Computed values

HSE06-D3(BJ)//r2SCAN+rVV10 run on hydroxylated monoclinic HfO2(001), with 7.6 bridging OH per nm², reaction O-H* + (O)2HfCl2* → (O)3HfCl* + HCl (later ligand exchange; following O-H* + HfCl4 → O-HfCl3* + HCl and then O-H* + O-HfCl3* → (O)2HfCl2* + HCl; the grafted Hf is bonded to three O of the surface; one surface proton has also moved), 1.06 nm² cell (remark: not checked against measurements; may be largely strain) finished: energy change of reaction, final state = separated products = 1.85 eV, reaction energy to the adsorbed products, before desorption = 1.46 eV, E_des (product) = 0.39 eV
r2SCAN run on non-crystalline InGaZnO4, Ga atom (bonded to 5 O at 1.81 to 2.05 Å), defect-free, quenched sample 3 (remark: such values missed their lab check; a learned potential made the glass) finished: C_Q (e²qQ/h) of ⁷¹Ga = 17.8 MHz, EFG asymmetry parameter η = 0.40
PBEsol run on Mo (space group Im-3m), in shear on (110) along [001], other stresses relaxed (remark: the same calculation in r2SCAN missed its lab check) finished: ideal shear strength (ISS) taken as the first peak in true stress = 22.6 GPa
r2SCAN run on diamond cubic Si (space group #227), B-C pair (B_Si–C_i), charge +1, C3v symmetry, atom: the defect's B, with 1 C and 1 Si as neighbours (remark: the structure may be metastable in r2SCAN) finished: C-B-Si angle = 179 °
PBEsol run on a single W adatom on Ir(100) (remark: the same calculation in r2SCAN+rVV10 missed its lab check on metal adatoms) finished: atomic adsorption energy with respect to the isolated atom (negative means binding) = -8.659 eV
r2SCAN+rVV10 run on orthorhombic Pca2_1 HfO2 with Al and Gd on 3.12% and 3.12% of the cation sites and compensating V_O on 1.56% of the O sites, stress-free, one quasi-random Hf30AlGdO63 cell, single domain, axis 1 the long one and 3 along the polarization as counted from fluorite (remark: not checked against measurements) finished: second-order elastic constant C44 = 88 GPa, second-order elastic constant C55 = 83 GPa, second-order elastic constant C66 = 124 GPa
PBE0-D3(BJ)//ωB97X-D3(BJ) run on gas-phase dissociative ionization e⁻ + SnCl2(NEtMe) → SnCl(NEtMe)⁺ + Cl + 2 e⁻ (remark: not checked against measurements) finished: 0 K thermochemical limit for the reaction = 9.96 eV
HISS run on an O vacancy with added N near the interface of amorphous Al2O3 on amorphous In3GaZn2O8, 2.6 Å into the amorphous In3GaZn2O8 from interface 1 (remark: one site in one model; a metastable level in HSE06; the glass itself may hold the carrier; includes a wider rearrangement of the stack; the same calculation in HSE06 missed its lab check) finished: (+2/+1) charge transition level above the VBM of amorphous In3GaZn2O8 = 2.63 eV
r2SCAN+rVV10//rev-vdW-DF2 run on Ti(NH2)* dissociation to Ti* + NH2* over N/Ti-terminated TiN(100) (remark: the same calculation in rev-vdW-DF2 missed its lab check) finished: reaction barrier measured from the adsorbed reactant = 1.82 eV
scalar-relativistic r2SCAN run on isolated neutral B–K atom pair, lowest electronic state found, head-on collision, by centre-of-mass energy (remark: not checked against measurements) finished: r_min at 1000 eV = 0.2992 Å, r_min at 3000 eV = 0.1717 Å
r2SCAN+rVV10 run on monoclinic (P21/c) ZrO2 with Y on 12.5% of the cation sites, Ge on 6.25% of the cation sites and compensating vacancies on 3.12% of the O sites, stress-free, one quasi-random Zr26Y4Ge2O62 cell finished: lattice angle β = 98.2 °, cell volume normalised by the number of cation sites = 35.49 Å3
rev-vdW-DF2 run on decomposition AlCl3I* → AlCl2I* + Cl* over Al-terminated γ-TiAl(110) (remark: this method missed its lab check; only an estimate, as no saddle converged) finished: reaction barrier measured from the adsorbed reactant = 0.63 eV
r2SCAN+rVV10//rev-vdW-DF2 run on Ru(tmm)(CO)3 adsorbed on Ru(0001) precovered with 10.1 H per nm², 1.59 nm² cell, tmm: trimethylenemethane (remark: the same calculation in rev-vdW-DF2 missed its lab check on clean surfaces; an adsorbed state may be short-lived; the search may have missed a lower arrangement of the layer) finished: adsorbate binding energy (negative = attractive) = -3.25 eV, change in E_ads with respect to the pristine surface (positive = less strongly bound) = 0.75 eV
transition-state theory on rev-vdW-DF2//r2SCAN+rVV10 run on bare tungsten(110), reaction HfCl4 → HfCl3* + Cl* at a full inhibitor layer of 1,3-diisopropylimidazol-2-ylidene (bound by IiPr → C9H15N2* + ½ H2; 1.3 per nm²), 1.48 nm² cell, gas at 10 Pa (remark: not checked against measurements; with estimated vibrations) finished: Arrhenius activation energy for reaction from the adsorbed state (250 °C) = 0.07 eV, log10 of the rate constant from the adsorbed state in s⁻¹ at 250 °C = 12.5, log10(k_−1/s⁻¹) for the reverse step at 250 °C = 10.5, log10 of the forward rate per site in s⁻¹ at 250 °C, ignoring the reverse reaction = 4.1
r2SCAN run on oxygen-deficient, strontium-doped ZrO2 in the polar Pca21 structure (compensating vacancies on 3.12% of O sites, dopants on 6.25% of cation sites and filling adjacent cation layers one by one along the c axis), stress-free, Zr30Sr2O62 cell (remark: not checked against measurements) finished: arithmetic mean of the Voigt and Reuss bulk moduli = 195 GPa, shear modulus (Voigt–Reuss–Hill average) = 88 GPa
RPBE//rev-vdW-DF2 run on the reaction Mo((CH3)3CNH)(NH)* → Mo((CH3)3CNH2)N* on Mo/N-terminated β-Mo2N(001) (remark: this method puts whole depositions too far uphill) finished: Δ_rE for separately adsorbed species = 0.29 eV